1. rhombohedral YOCl: DD-r2SCANH with spin-orbit coupling calculated band gap 7.3 eV
2. pyrite PtP₂(100): RPBE adsorption energy of CH3 by RPBE 0.12 eV
3. Ir3Zn [Pmmn]: r²SCAN volume 14 Å³ per atom
4. LaRuSi [P4/nmm, tetragonal]: r2SCAN+rVV10 density 6.98 g/cm³, cohesive energy 6.08 eV/atom, states at Fermi level 0.731 per eV per atom
5. ZnTe [F4̄3m, cubic]: r2SCAN+rVV10 formation energy -0.5 eV per atom; vs observed: formation enthalpy -28.1 kcal/mol (298 K)
6. Pd₃Au overlayer on Rh(111): RPBE d-band centre -2.14 eV, lowest exchange energy with the second layer 0.66 eV, height of OH above the scaling line 0.17 eV
7. GaSe (dopant: Be, doping density: 10^17.5/cm³, growth: 700 °C at anion share 1): VASP (PBEsol with hybrid band edges) (remark: in holes, at the solubility limit) log10 of the doping limit per cm³ 13.63
8. phenacite-type Li₂MoO₄: r²SCAN electron self-trapping energy 0.97 eV, depth of the self-trapped electron's level 2.08 eV, depth of the level of an electron self-trapped on Mo 2.08 eV